PBEsol run on TiZr5C6(100) (space group C2/m, no. 12), 13.8-Å-thick slab finished: DOS near E_F (about ±0.2 eV) = 0.138 states/eV per atom
r²SCAN+D3(BJ) run on tetragonal GeP(110), 10.0-Å-thick slab finished: DOS near E_F (about ±0.2 eV) = 0.327 states/eV per atom
HSE06 run on MoAs (space group P-6m2), (11-20) surface, 10.0 Å film finished: DOS near E_F (about ±0.2 eV) = 0.612 states/eV per atom
r2SCAN run on Pd2NbZr3(101) (space group P4/mmm, no. 123), 12.7-Å-thick slab finished: DOS near E_F (about ±0.2 eV) = 1.069 states/eV per atom
r2SCAN run on Ga2PdY(010) (space group Cmcm, no. 63), 5.0-Å-thick slab finished: DOS near E_F (about ±0.2 eV) = 0.661 states/eV per atom
HSE06 run on Al3PdCa2(10-10) (space group P6_3/mmc, no. 194), 4.8-Å-thick slab finished: DOS near E_F (about ±0.2 eV) = 0.689 states/eV per atom
PBEsol run on Al3CuIr2Ru2(11-20) (space group R-3m, no. 166), 6.3-Å-thick slab finished: DOS near E_F (about ±0.2 eV) = 1.085 states/eV per atom
HSE06 run on GaVO2(11-20) (space group R-3m, no. 166), 8.3-Å-thick slab finished: DOS near E_F (about ±0.2 eV) = 0.207 states/eV per atom
r2SCAN run on Cu3Ag7(010) (space group Amm2, no. 38), 4.0-Å-thick slab finished: DOS near E_F (about ±0.2 eV) = 0.325 states/eV per atom
MS-B86bl run on RhMnCaP2(100) (space group I-4m2, no. 119), 7.9-Å-thick slab finished: DOS near E_F (about ±0.2 eV) = 0.499 states/eV per atom, spin polarisation near the Fermi level = -24.96 %, maximum site-projected spin moment = 2.879 μB
HSE06 run on CoTa5(100) (space group Cmmm, no. 65), 9.1-Å-thick slab finished: DOS near E_F (about ±0.2 eV) = 0.639 states/eV per atom
HSE12 run on RhFe2Zr3, (110) film, thickness ≈ 9 Å, indexed as {110} in the underlying cubic cell, Ru substituted for the outermost Fe finished: DOS near E_F (about ±0.2 eV) = 0.391 states/eV per atom
r²SCAN+SOC run on Y3RhAl3Sn2 (space group P-62m), (10-10) surface, 12.4 Å film finished: DOS near E_F (about ±0.2 eV) = 0.428 states/eV per atom
r²SCAN+rVV10 run on Ta2NiS6 (space group C2/m, no. 12), sheet, 2-layer-thick film finished: DOS near E_F (about ±0.2 eV) = 0.129 states/eV per atom
r2SCAN run on Mg3Sr4, (110) film, ~9 Å thick, outermost Mg replaced by Ca finished: DOS near E_F (about ±0.2 eV) = 1.157 states/eV per atom
HSE06 run on SrNi4In2 (space group I4/mcm), (101) surface, 11.0 Å film finished: DOS near E_F (about ±0.2 eV) = 0.488 states/eV per atom